First-principles data

compound & space group & system & method & remark & energy relative to the I-42d order [meV/atom] \\
\hline
ordered InP0.5As0.5 & Pmn21 & - & PBE+D3 & doubtful: it includes the strain energy of another functional's geometry & 1.862 \\
CuGaS2 & Pmm2 & - & DFT-PBEsol & - & 9.062 \\
ordered Mg0.5Cd0.5Se & Amm2 & - & DFT-PBEsol & - & 0.535 \\
AgGaS2 & Amm2 & - & DFT-PBEsol & - & 129.8 \\
zinc tin phosphide & Fdd2 & I-4 order & PW91 & doubtful: it includes the strain energy of another functional's geometry & 0.007 \\